Simulation summary

When a neutral Sb vacancy in B2AsSb (R3m) (28-atom cell) is calculated with LDA, the total magnetic moment per cell is 1 Bohr magnetons and the largest atomic spin magnetic moment is 0.709 Bohr magnetons. We ran HSE06 on an atomically thin sheet of AlInS3 (Cm) (2-layer-thick film) and found that its calculated band-gap energy is 2.0 eV.